Calculated properties

With transition-state theory on optB88-vdW//r2SCAN+rVV10 (no better than guessing on published processes), we obtain for the initial uptake of bis(acetylacetonato)dicarbonylruthenium after the inhibitor (dimethylamino)trimethylsilane (100 Pa; a layer with a one-molecule gap in each cell wherever it stays, which leaves SiOCH with none) on clean Ru(0001) vs. SiOCH modelled as methylated a-SiO2 with 2.8 Si-CH3/nm² and 1.4 OH/nm² (P_prec = 10 Pa) (remark: r2SCAN+rVV10 missed its lab check on sticking probabilities; first steps on ideal surfaces, not a film's selectivity; one patch of a glass that a learned potential made; the limits are for a further step that takes 1 s or no time; the slab may have a lower form; this approach missed its lab check on selectivity; uptake on Ru(0001) may be too high) a lower limit of log10 of the uptake rate on Ru(0001) over that on SiOCH (150 °C) of 6.4 and a upper limit of log10 of the uptake rate on Ru(0001) over that on SiOCH (150 °C) of 9.2.